DFT results

single gold adatom at the B-type step edge, with its triangular microfacet, on palladium (111) by transition-state theory on r2SCAN+rVV10 with PBEsol's prefactor (remark: this method missed its lab check on barriers; the slab's magnetism may be an artefact) => per-path rate constant for interlayer hopping down the step at 25 °C 3600 s⁻¹, per-path rate constant for interlayer hopping down the step at 100 °C 200000 s⁻¹, per-path rate constant for interlayer hopping down the step at 250 °C 1.8e+07 s⁻¹, per-path rate constant for interlayer hopping down the step at 400 °C 2.3e+08 s⁻¹